Task: estimate the PBEsol result for Sc3AlIn2N6 (space group Cm).
Answer: energy relative to the composition-weighted average of ScInN2 and ScAlN2 in their Cm forms 32.80 meV atom⁻¹